DFT results

1. Fe₁₄CoGe (Cmmm, #65): r²SCAN formation energy from the elements -0.05 eV atom⁻¹
2. PbZnBP₂O₉ (P1̄, #2): r²SCAN formation energy from the elements -2.08 eV atom⁻¹
3. Ca₃As₂ (R3̄c, #167): r2SCAN+rVV10 formation energy from the elements -1.32 eV atom⁻¹
4. LiYb₂Pt₂ (Immm, #71): r²SCAN formation energy from the elements -1.01 eV atom⁻¹
5. Na₂Cd₃(P₂O₇)₂ (P1̄, #2): r²SCAN formation energy from the elements -2.22 eV atom⁻¹
6. Ba2Pd12As7 (P-3): r²SCAN formation energy from the elements -0.60 eV atom⁻¹
7. Y₂Fe₂B₂C (C2/m, #12): r²SCAN formation energy from the elements -0.39 eV atom⁻¹
8. NiAlW₂O₈ (P1, #1): r2SCAN+U formation energy from the elements -2.26 eV atom⁻¹
9. CaLaGa₃ (Cmcm, #63): r²SCAN formation energy from the elements -0.71 eV atom⁻¹
10. BaEu(OH)₂Cl₂ (P3m1, #156): r²SCAN formation energy from the elements -2.30 eV atom⁻¹
11. La₃Rh₄Sb₄ (Immm, #71): r²SCAN formation energy from the elements -1.02 eV atom⁻¹
12. Mn(BH4)2 (P-4n2): r²SCAN formation energy from the elements -0.11 eV atom⁻¹